Calculated properties

When substitutional F at the O site in a-InGaZnO with In:Ga:Zn = 1:1:4 (site-averaged value) is calculated with HSE06 hybrid DFT (remark: a learned potential made the glass; not checked against measurements; the sites that gave a value needn't be typical), the reaction energy of filling the O vacancy (negative if favourable) (from ½F2, charge 0 when empty and +1 when filled, Fermi level at the conduction band minimum) is -4.27 eV and the reaction energy of filling the O vacancy (negative if favourable) (from ½F2, charge +2 when empty and +1 when filled, Fermi level at the conduction band minimum) is -4.73 eV.
When substitutional N at the O site in a-InGaZnO with In:Ga:Zn = 3:1:1 (in place of an O atom that had two Ga neighbors at 1.85 and 1.95 Å and one In neighbor at 2.16 Å) is calculated with HISS (remark: a learned potential made the glass; not checked against measurements, and a related check on crystals missed; one site in one model), the reaction energy of filling the O vacancy (negative if favourable) (from ½N2, charge 0 when empty and -1 when filled, Fermi level at the conduction band minimum) is 0.35 eV and the reaction energy of filling the O vacancy (negative if favourable) (from ½N2, charge +2 when empty and -1 when filled, Fermi level at the conduction band minimum) is 2.40 eV.
We ran DD-PBE0 on F on O's site in amorphous InGaZnO4 (cooled at 3 K/ps) (at an O site originally bonded to Ga at 1.85 Å, Zn at 2.03 Å, Zn at 2.07 Å, Zn at 2.09 Å) (remark: a learned potential made the glass; not checked against measurements; one site in one model) and found that its reaction energy of filling the O vacancy (negative if favourable) (from ½F2, charge 0 when empty and +1 when filled, Fermi level at the conduction band minimum) is -4.40 eV and its reaction energy of filling the O vacancy (negative if favourable) (from ½F2, charge +2 when empty and +1 when filled, Fermi level at the conduction band minimum) is -4.79 eV.
When F on O's site in amorphous In-Ga-Zn oxide (In:Ga:Zn = 5:1:6) (at an O site originally bonded to In at 2.03 Å, Zn at 2.05 Å, In at 2.09 Å, Zn at 2.44 Å) is calculated with DD-PBE0 (remark: a learned potential made the glass; not checked against measurements; one site in one model), the reaction energy of filling the O vacancy (negative if favourable) (from ½F2, charge 0 when empty and +1 when filled, Fermi level at the conduction band minimum) is -3.61 eV and the reaction energy of filling the O vacancy (negative if favourable) (from ½F2, charge +2 when empty and +1 when filled, Fermi level at the conduction band minimum) is -4.55 eV.
When F on O's site in amorphous Ga2O3 (at an O site originally bonded to Ga at 1.82 Å, Ga at 1.84 Å, Ga at 1.89 Å) is calculated with r2SCAN meta-GGA (remark: a learned potential made the glass; not checked against measurements; one site in one model), the reaction energy of filling the O vacancy (negative if favourable) (from ½F2, charge 0 when empty and +1 when filled, Fermi level at the conduction band minimum) is -3.80 eV and the reaction energy of filling the O vacancy (negative if favourable) (from ½F2, charge +2 when empty and +1 when filled, Fermi level at the conduction band minimum) is -4.65 eV.
When substitutional F at the O site in a-InGaZnO with In:Ga:Zn = 4:1:1 (O site, defect-free cell: d(O–Ga) = 2.00 Å, d(O–Zn) = 2.07 Å, d(O–In) = 2.27, 2.30 Å) is calculated with HSE06 (relaxed in HSE06) (remark: a learned potential made the glass; not checked against measurements; one site in one model), the reaction energy of filling the O vacancy (negative if favourable) (from ½F2, charge +2 when empty and +1 when filled, Fermi level at the conduction band minimum) is -3.80 eV.
When N_O in amorphous In-Zn oxide (In:Zn = 1:1) (O site originally coordinated by three Zn at 1.92, 1.96 and 2.04 Å and one In at 2.21 Å) is calculated with HISS (remark: a learned potential made the glass; not checked against measurements, and a related check on crystals missed; one site in one model), the reaction energy of filling the O vacancy (negative if favourable) (from ½N2, charge 0 when empty and -1 when filled, Fermi level at the conduction band minimum) is 0.49 eV and the reaction energy of filling the O vacancy (negative if favourable) (from ½N2, charge +2 when empty and -1 when filled, Fermi level at the conduction band minimum) is 0.92 eV.
We ran HSE06 hybrid DFT on substitutional N at the O site in a-InGaZnO with In:Ga:Zn = 1:1:2 (O site with initial bond lengths O–Zn = 1.93, 2.01, 2.11 Å and O–In = 2.08 Å) (remark: a learned potential made the glass; not checked against measurements, and a related check on crystals missed; one site in one model) and found that its reaction energy of filling the O vacancy (negative if favourable) (from ½N2, charge 0 when empty and -1 when filled, Fermi level at the conduction band minimum) is 1.42 eV and its reaction energy of filling the O vacancy (negative if favourable) (from ½N2, charge +2 when empty and -1 when filled, Fermi level at the conduction band minimum) is 0.58 eV.
When substitutional F at the O site in a-InGaZnO with In:Ga:Zn = 1:4:1 (in place of an O atom that had three Ga nearest neighbors at 1.81, 1.93 and 1.94 Å) is calculated with DD-PBE0 (remark: a learned potential made the glass; not checked against measurements; one site in one model), the reaction energy of filling the O vacancy (negative if favourable) (from ½F2, charge 0 when empty and +1 when filled, Fermi level at the conduction band minimum) is -3.96 eV and the reaction energy of filling the O vacancy (negative if favourable) (from ½F2, charge +2 when empty and +1 when filled, Fermi level at the conduction band minimum) is -5.82 eV.
When substitutional N at the O site in a-InGaZnO with In:Ga:Zn = 2:1:3 (on a fourfold-coordinated O site with Zn (1.94, 1.97 Å) and In (2.12, 2.27 Å) neighbors in the defect-free host) is calculated with HSE06 (relaxed in HSE06) (remark: a learned potential made the glass; not checked against measurements, and a related check on crystals missed; one site in one model), the reaction energy of filling the O vacancy (negative if favourable) (from ½N2, charge 0 when empty and -1 when filled, Fermi level at the conduction band minimum) is 0.76 eV and the reaction energy of filling the O vacancy (negative if favourable) (from ½N2, charge +2 when empty and -1 when filled, Fermi level at the conduction band minimum) is 0.95 eV.
When substitutional Cl at the O site in a-InGaZnO with In:Ga:Zn = 3:2:1 (oxygen position formerly bound to one zinc (2.01 Å) and two indium atoms (2.04, 2.10 Å)) is calculated with HISS (remark: a learned potential made the glass; not checked against measurements; one site in one model), the reaction energy of filling the O vacancy (negative if favourable) (from ½Cl2, charge 0 when empty and +1 when filled, Fermi level at the conduction band minimum) is -1.63 eV and the reaction energy of filling the O vacancy (negative if favourable) (from ½Cl2, charge +2 when empty and +1 when filled, Fermi level at the conduction band minimum) is -2.08 eV.
We ran HSE06 (relaxed in HSE06) on N on O's site in amorphous In-Ga oxide (In:Ga = 1:1) (at an O site originally bonded to Ga at 1.84 Å, Ga at 1.85 Å, In at 2.18 Å) (remark: a learned potential made the glass; not checked against measurements, and a related check on crystals missed; one site in one model) and found that its reaction energy of filling the O vacancy (negative if favourable) (from ½N2, charge 0 when empty and -1 when filled, Fermi level at the conduction band minimum) is -0.17 eV and its reaction energy of filling the O vacancy (negative if favourable) (from ½N2, charge +2 when empty and -1 when filled, Fermi level at the conduction band minimum) is -0.97 eV.
We ran HISS on Cl on O's site in amorphous In-Ga-Zn oxide (In:Ga:Zn = 2:1:2) (at an O site originally bonded to Ga at 1.82 Å, In at 2.17 Å, In at 2.27 Å, In at 2.31 Å) (remark: a learned potential made the glass; not checked against measurements; one site in one model) and found that its reaction energy of filling the O vacancy (negative if favourable) (from ½Cl2, charge 0 when empty and +1 when filled, Fermi level at the conduction band minimum) is -1.37 eV and its reaction energy of filling the O vacancy (negative if favourable) (from ½Cl2, charge +2 when empty and +1 when filled, Fermi level at the conduction band minimum) is -1.96 eV.
We ran DD-PBE0 on substitutional Cl at the O site in a-InGaZnO with In:Ga:Zn = 1:2:1 (site-averaged value) (remark: a learned potential made the glass; not checked against measurements; the sites that gave a value needn't be typical) and found that its reaction energy of filling the O vacancy (negative if favourable) (from ½Cl2, charge 0 when empty and +1 when filled, Fermi level at the conduction band minimum) is -1.55 eV and its reaction energy of filling the O vacancy (negative if favourable) (from ½Cl2, charge +2 when empty and +1 when filled, Fermi level at the conduction band minimum) is -2.91 eV.
We ran HSE06 hybrid DFT on N_O in amorphous In-Zn oxide (In:Zn = 2:1) (original O-site coordination: 1 Zn + 3 In at 1.98, 2.12, 2.12 and 2.59 Å, respectively) (remark: a learned potential made the glass; not checked against measurements, and a related check on crystals missed; one site in one model) and found that its reaction energy of filling the O vacancy (negative if favourable) (from ½N2, charge 0 when empty and -1 when filled, Fermi level at the conduction band minimum) is 0.01 eV and its reaction energy of filling the O vacancy (negative if favourable) (from ½N2, charge +2 when empty and -1 when filled, Fermi level at the conduction band minimum) is 1.61 eV.
When substitutional N at the O site in a-InGaZnO with In:Ga:Zn = 1:3:2 (original O-site coordination: 1 Ga + 3 Zn at 1.82, 1.99, 2.00 and 2.02 Å, respectively) is calculated with DD-PBE0 (remark: a learned potential made the glass; not checked against measurements, and a related check on crystals missed; one site in one model), the reaction energy of filling the O vacancy (negative if favourable) (from ½N2, charge 0 when empty and -1 when filled, Fermi level at the conduction band minimum) is -0.54 eV and the reaction energy of filling the O vacancy (negative if favourable) (from ½N2, charge +2 when empty and -1 when filled, Fermi level at the conduction band minimum) is -1.87 eV.